First-principles data

PBEsol+SOC run on SmAgTe2 (R-3m) finished: net magnetic moment = 1.29 μB/atom
PBEsol run on H-type La2Si2O7 finished: static dielectric constant = 15.0
evGW0@r2SCAN run on Pb2GeF8 (C2/m) finished: calculated smallest direct gap = 7.929 eV
PBEsol run on DyFe3B2 (P6/mmm), applied [11-20]–[0001] shear of +6.75% finished: mean distance to the nearest neighbour = 2.140 Å, shortest distance from B to its first shell of neighbours = 1.994 Å, longest distance from B to its first shell of neighbours = 2.113 Å
HSE06 run on AuPF6 (F-43m) (remark: doubtful: it includes the strain energy of another functional's geometry) finished: energy relative to the Fm-3m structure = 5.99 meV/atom
MACE-MPA-0 (machine-learned potential) run on Mn2Fe3Ni2 (I4mm) finished: elastic constant C44 = 131.4 GPa, Poisson's ratio (Hill average) = 0.266, longitudinal speed of sound in a polycrystal = 5.719 km/s, transverse speed of sound in a polycrystal = 3.231 km/s, elastic Debye temperature = 477.9 K
SevenNet-0 (machine-learned potential) run on CePt2Al3 (P6/mmm) finished: volume = 18.2 Å³/atom
HSE06 run on anhydrous phase B (Mg14Si5O24), (001) plane strained biaxially by +1% finished: calculated smallest direct gap = 6.614 eV, energy relative to the unstrained cell = 2.069 meV/atom, mean in-plane stress, positive in tension = 3.354 GPa